Compound  Symmetry  Theory  Remark  Barrier to splitting gaseous NH3 by a learned potential, which relaxed the structures [eV]
orthorhombic SnTi3O(130)  Cmcm  PET-MAD, on structures that it relaxed and DFT didn't  on (130), with the saddle 0.30 eV below the gas  0.00
tetragonal ZrSc3O(100)  P4/mmm  PET-MAD, on structures that it relaxed and DFT didn't  on the ScZr side of (100), with the saddle 0.30 eV below the gas  0.00